Calculated properties

Task: estimate the rev-vdW-DF2//r2SCAN+rVV10 result for the etch step (*N)2SiF2 + HF(g) → (*N)SiF3 + *NH (HF breaking the Si-N back bond; once the site has reacted with 1 HF; the site also has a dative bond to *NH2) on β-Si3N4(0001) slab covered with 6.0 F/nm² and 6.0 NH/nm² (supercell cross-section 1.50 nm²) (remark: not checked against measurements; a lower adsorbed state, with the proton already passed, may exist).
Answer: adsorption energy of the pre-reaction complex (negative if exothermic) -0.35 eV

Q: What does scalar-relativistic PBE0 give for a free pair of neutral phosphorus and chlorine atoms (lowest state found, classical two-body scattering using the repulsive portion of V(R), COM collision energy) (remark: not checked against measurements)?
A: The momentum-transport cross section for collisions at 100 eV is 3.23 Å², the momentum-transport cross section for collisions at 300 eV is 1.77 Å², the momentum-transport cross section for collisions at 1000 eV is 0.772 Å² and the momentum-transport cross section for collisions at 3000 eV is 0.326 Å².

Q: What does DFT-r2SCAN give for a nearest-neighbor C_{O}–C_{O} pair in monoclinic Ga2O3 (charge -1, at a 3-fold site of O, Ci but nearly C2h symmetry, local vibrational mode: the only one, mainly a stretch of C-C)?
A: The fractional contribution of one of the defect's two carbon atoms to the kinetic energy of the mode is 0.50 and the E_kin(atom)/E_kin(mode) for the other of the two C atoms in the defect is 0.50.

Q: What does r2SCAN ΔSCF on r2SCAN+rVV10 geometries give for a Si atom (in Cl5Si2; bonded to 3 Cl and Si) of the adsorbed product of the step Si-H* + Si2Cl6 → Si-Si(SiCl3)Cl2* + HCl (SiCl3 = trichlorosilyl) on Si(100)-(2×1) with two H atoms per dimer, one at each end (adsorption density 0.85 nm⁻²) (remark: not checked against measurements; the product may have lower forms)?
A: The Si 2p3/2 binding energy minus that of Si bonded to 3 Cl and Si in gaseous Si2Cl6 is -1.74 eV, the initial-state contribution to the Si 2p3/2 core-level shift relative to Si bonded to 3 Cl and Si in gas-phase Si2Cl6 is -0.39 eV and the core-hole screening contribution to the Si 2p3/2 binding energy shift with respect to Si bound to 3 Cl and another Si in gaseous Si2Cl6 is -1.35 eV.

Task: estimate the ωB97M-V//r2SCAN+rVV10 result for adsorbed TiF4 on alpha-cristobalite SiO2(101), 4.9 single SiOH/nm² (molecular adsorption, coverage 0.61 nm⁻²) (remark: the same calculation in r2SCAN+rVV10 missed its lab check).
Answer: adsorption energy, defined as E(adsorbate/surface) − E(surface) − E(free adsorbate) -1.01 eV

Q: What does r2SCAN+rVV10 give for nickel-doped Hf0.5Zr0.5O2 in the polar Pca2_1 phase, Ni on 6.25% of cation sites with compensating V_O on 3.12% of O sites (cell and ions relaxed to zero stress, single Hf15Zr15Ni2O62 SQS cell) (remark: not checked against measurements)?
A: The a lattice parameter is 5.226 Å, the cell parameter b is 5.039 Å and the unit-cell edge c is 5.076 Å.

Task: estimate the DFT-r2SCAN result for tetragonal (P42/nmc) Hf0.5Zr0.5O2 with Gd on 6.25% of the cation sites and compensating vacancies on 1.56% of the O sites (clamped to the polar phase's (111) plane at 0% biaxial strain, in its own lowest orientation, one quasi-random Hf15Zr15Gd2O63 cell) (remark: not checked against measurements; the tetragonal cell is distorted, and is tetragonal only on average).
Answer: shortest axis of the pseudocubic unit cell 5.118 Å, middle pseudocubic lattice parameter 5.135 Å and longest pseudocubic lattice constant 5.182 Å

Q: What does r2SCAN+rVV10 give for perovskite-type BaTiO3 with 1 Ba on the Ti sublattice and 1 vacancy on the O sublattice per 8 formula units (most stable ordering identified (Cm), optimized at zero stress) (remark: not checked against measurements)?
A: The Ti effective coordination number is 4.4, the largest deviation of Ti from its ideal lattice site is 0.60 Å and the largest deviation of O from its ideal lattice site is 1.37 Å.

Task: estimate the r2SCAN+rVV10 result for tetragonal (P42/nmc) ZrO2 with N on 3.12% of the anion sites and compensating vacancies on 1.56% of the O sites (clamped to the polar phase's (111) plane at 0% biaxial strain, in its own lowest orientation, Zr32O61N2 cell) (remark: not checked against measurements).
Answer: ε∞ (mean) 5.21

Task: estimate the PBEsol ΔSCF on r2SCAN geometries result for a Ti atom (bonded to 2 O at 1.87 to 2.19 Å and 4 N at 2.05 to 2.21 Å; bonded to the added O; in the electrode's outer plane) at O on N's site (in the electrode's outer plane) in a stack of TiN(001)/a-Al2O3/TiN(001) stack with 5.2 extra O atoms per nm² (remark: atoms' shifts narrowly missed their lab check; one small model of the interface; the stack has a lower, rebuilt form).
Answer: XPS binding energy of Ti 2p3/2 with respect to the Fermi level, calibrated to a single experimental line 456.28 eV, Ti 2p core-level shift (CLS) referenced to the mean binding energy within the electrode in the absence of the defect 0.79 eV, Ti 2p initial-state shift with respect to the average binding energy in the electrode interior of the defect-free stack 0.70 eV and final-state (FS) part of the titanium 2p photoemission shift from the average line inside the electrode before the defect is introduced 0.09 eV

Q: What does transition-state theory on optB88-vdW//r2SCAN+rVV10 give for the reaction [C5H7O2]* + Mo(NtBu)2(NMe2)2 → NMe2* + [C5H7O2]Mo(NtBu)2(NMe2) (Mo(NtBu)2(NMe2)2 = bis(tert-butylimido)bis(dimethylamido)molybdenum) at a full inhibitor layer of acetylacetone (enol) (bound by Hacac + OH* → C5H7O2* + H2O; 3.6 per nm²) on a-Al2O3 slab with 7.2 surface OH per nm² (10 Pa gas pressure, 1.11 nm² cell) (remark: not checked against measurements; a lower path may exist; crowded by its periodic images; from a constrained structure, not a true saddle; one patch of a glass that a learned potential made; the slab has a lower form; with estimated vibrations)?
A: The log10 of the first-order rate constant for reaction of the adsorbed species, in s⁻¹, at 250 °C is -50.0.

Q: What does HSE06+rVV10 on r2SCAN+rVV10 geometries give for one Mo atom on free-standing monolayer h-BN with a 21.8° tilt boundary of pentagons and heptagons, with B-B bonds (remark: not checked against measurements; assumes that the spin changes freely)?
A: The crossing barrier from the upper face to the lower face, with the landed adatom as initial state is 3.28 eV and the Eb(bottom→top) through the sheet, referenced to the landing site is 3.11 eV.

Task: estimate the r2SCAN on r2SCAN+rVV10 geometries result for a Si atom (bonded to N and 3 C) of intact adsorbed SiMe3(NEt2) on Ru(0001) with one hcp-bound O atom per four top-layer Ru atoms (2×2 periodicity) (adsorption density 0.99 nm⁻²) (remark: the hole is probably overscreened in this small cell).
Answer: Q_Bader of Si (final state, incl. core-hole charge) 2.14 e and Bader electrons gained by the adsorbate upon core-hole creation (overestimates the charge transfer) 0.33

Task: estimate the DFT-HSE06 result for interstitial H near the interface of SiO2 with the polar 4H-SiC faces, (0001) and (000-1) (4.1 Å into the amorphous SiO2 from interface 2, the C face, (000-1), of 4H-SiC against SiO2, bonded to 1 O at charge +1, bonded to 1 Si at charge -1) (remark: one site in one model; this method missed its lab check; includes rebonding).
Answer: ΔQ (+1/-1) 7.5 amu^½ Å

Task: estimate the HISS result for a trivalent silicon defect (neighbors: 2 Ge + 1 O) near the interface of Si-lattice-matched strained Si0.75Ge0.25(001) with a HfO2-on-SiO2 dielectric (0.4 Å into the Si0.75Ge0.25 from interface 4, the lower (001) face of Si0.75Ge0.25 against SiO2, total charge 0, reaction: among the atoms of Si• + H2S, a step that breaks Hf-S and forms Si-S and Hf-H) (remark: one path at one site in one model; not checked against measurements).
Answer: energy of the reaction-path starting point relative to the neutral dangling bond and H2S at infinite separation -0.44 eV and final-state energy relative to the isolated neutral dangling bond and gas-phase H2S 0.11 eV

Task: estimate the HSE06 (relaxed in HSE06) result for interstitial O in amorphous InGaZnO4 (at a site where it rests at charge 0 as a peroxide ion, with O bonded to Zn at 1.97 Å, Zn at 2.02 Å, In at 2.52 Å, and O bonded to Ga at 1.92 Å, In at 2.23 Å, Fermi level at the conduction band minimum, against ½O2) (remark: a learned potential made the glass; not checked against measurements, and a related check on crystals missed; one site in one model; a lower form of another sort isn't counted).
Answer: E_f (q = -1) 0.58 eV

Task: estimate the DFT-r2SCAN result for Th at the Ir/TaN coincidence phase boundary, (111) plane of Ir against the Ta-terminated (0001) plane of WC-type TaN (optimal segregation site, A = 1.02 nm² per solute, coincidence lattice of 16:13 surface meshes, azimuthal rotation 13.9°, TaN strained by 2.7% and 2.7%) (remark: an idealized interface, with no sites tried inside the TaN).
Answer: shortest Th-Ir distance from the solute 2.80 Å, Bader charge of the thorium solute 1.70 e, Hirshfeld magnetic moment on the Th solute atom 0.00 μB and site volume of the Th solute from Voronoi tessellation 16.5 Å³

Q: What does PBE0-D3(BJ)//ωB97X-D3(BJ) give for the gas-phase dissociative ionization e⁻ + CoCp(CNMe) → Co(CNMe)⁺ + Cp + 2 e⁻ (CNMe: methyl isocyanide) (remark: not checked against measurements)?
A: The thermochemical reaction threshold ΔE(0 K) is 9.43 eV.

Task: estimate the rev-vdW-DF2 result for SiCl3CH2CHCH2 adsorbed on Si-terminated IrSi(011) (axes b < a < c).
Answer: ΔZPE of adsorption 0.03 eV, adsorbate net charge from Bader charge analysis -0.74 e, adsorption-induced work function change at a coverage of one adsorbate per 1.57 nm² 0.09 eV and top harmonic vibrational frequency of the adsorbed species 2996 cm-1

Q: What does PBEsol ΔSCF on r2SCAN+rVV10 geometries give for a C atom (bonded to 3 H and C) of intact adsorbed EtOH on bare MgO(100) (coverage 0.71 per nm²)?
A: The C 1s BE (vs. E_vac of the adsorbate-free surface, one-point calibration to experiment) is 289.92 eV.

Task: estimate the RPA@PBEsol//r2SCAN+rVV10 result for HF adsorbed on 4H-SiC(000-1), with one H on each top C atom (coverage 1.02 per nm², intact) (remark: not checked against measurements).
Answer: adsorption energy, defined as E(adsorbate/surface) − E(surface) − E(free adsorbate) -0.09 eV

Q: What does transition-state theory on r2SCAN+rVV10 give for the reaction Ru(chd)(CO)3 → C9H7O3Ru* + H* (by C-H scission, on the surface's metal atoms; Ru(chd)(CO)3 = tricarbonyl(1,3-cyclohexadiene)ruthenium) at a full inhibitor layer of butanethiol (bound by BuSH → C4H9S* + ½ H2; 5.6 per nm²), less one molecule per cell, on pristine TiN(100) (10 Pa gas pressure, 1.78 nm² cell) (remark: not checked against measurements; from a constrained structure, not a true saddle; the final products' energy is unknown; the reference layer relaxed to a lower form; with estimated vibrations)?
A: The common logarithm of the net per-site reaction rate in s⁻¹ at 150 °C, competition from other reactions ignored is -33.1, the common logarithm of the net per-site reaction rate in s⁻¹ at 250 °C, competition from other reactions ignored is -27.1 and the common logarithm of the net per-site reaction rate in s⁻¹ at 350 °C, competition from other reactions ignored is -23.1.

Q: What does DFT-HSE06 give for orthorhombic Pca2_1 ZrO2 with Al and Ga on 6.25% and 6.25% of the cation sites and compensating V_O on 3.12% of the O sites (cell and ions relaxed to zero stress, single Zr28Al2Ga2O62 SQS cell) (remark: not checked against measurements; the polar phase is strongly distorted)?
A: The theoretical E_gap (counting any defect levels) is 5.5 eV.

Q: What does DFT-r2SCAN give for zinc blende Al0.67Sc0.33N with P on 8.33% of the anion sites (stress-free, one quasi-random Al32Sc16P4N44 cell) (remark: the same calculation in HSE06 missed its lab check)?
A: The theoretical E_gap (counting any defect levels) is 2.0 eV.